DFT results

B2PAs (space group P3m1), (0001) biaxial strain, ε = +1.2%
functional: DFT-PBEsol
static εr: 10

RbLiPb2S3 (space group Cm)
functional: DFT-r2SCAN
remark: doubtful: it relaxed to a cell whose proportions differ from the given one's by over 8%
static εr: 22

Cs2SiH6 (space group Fm-3m)
functional: DFT-PBEsol
static εr: 6

Rb2K2MgP2 (space group R-3m)
functional: DFT-PBEsol
remark: doubtful
static εr: 10

RaAgSF (space group P4/nmm)
functional: DFT-PBEsol
remark: doubtful
static εr: 16

ZrTiO4 (space group I41md), at 6 GPa
functional: DFT-PBEsol
static εr: 99
observed: ZrTiO4 (disordered (high-temperature form), Pbcn) at ambient pressure: static permittivity 42.4 (ceramic, at 8.3 GHz, 94% dense, quenched, cation-disordered)

Li6UO6 (space group R-3)
functional: DFT-PBEsol
static εr: 7

InTlCl6 (space group R-3)
functional: SOGGA11
static εr: 18

In2ScAl5N8 (space group Cm)
functional: DFT-r2SCAN
static εr: 10

UCd2O5 (space group C2/c), (001) biaxial strain, ε = +2%
functional: DFT-PBEsol
static εr: 15

NiHgF6 (space group R-3)
functional: DFT-PBEsol
remark: doubtful
static εr: 10

InAl3N4 (space group Pm), +2% biaxial strain in the (001) plane
functional: DFT-PBEsol
static εr: 10

ordered Sr0.75Ca0.25Se (space group Pm-3m)
functional: DFT-PBEsol
static εr: 13

Mg4CdHgS6 (space group P2/m)
functional: DFT-PBEsol
remark: doubtful
static εr: 23

CsPdO6Br (space group P312)
functional: DFT-PBEsol
static εr: 9

ordered Hf0.75Zr0.25O2 (space group I-42m), (001) biaxial strain, ε = -1%
functional: DFT-r2SCAN
static εr: 60